Simulation summary

| Compound | System | Method | Remark | Average bond distance in metal layer 7 counting from the face with the higher vacuum energy [Å] | Average bond distance in metal layer 8 counting from the face with the higher vacuum energy [Å] |
|---|---|---|---|---|---|
| freestanding (011)-oriented nonpolar Pbcn Hf0.5Zr0.5O2 thin film with a thickness of 8 cation layers | 4.9 x 5.7 x 5.2 Å reference cell for hkl, interleaved Hf and Zr planes, top and bottom surfaces each with 2 H2O adsorbed per 38 Å² cell | r²SCAN+rVV10 | not checked against measurements; it may have no barrier to the lower form; sensitive to the arrangement of H; only metastable | 2.087 | 2.056 |